Calculated properties

## PbSb2O6-type calcium metaantimonate (space group P-31m), temperature: 300
Boltzmann equation in PET-MAD, on a structure that the potential relaxed and DFT didn't results
share of the lattice thermal conductivity that is tunnelling between modes at 300 K by the Boltzmann equation in a learned potential: 2 %
share of the heat-carrying phonons' scattering that is by four-phonon collisions at 300 K by the Boltzmann equation in a learned potential: 5 %
free path beyond which half of the heat is carried at 300 K by the Boltzmann equation in a learned potential: 53.0 nm

## CaLuO₆Re (space group P2)
r2SCAN results
remark: without LO-TO splitting
highest zone-center phonon: 1012 cm-1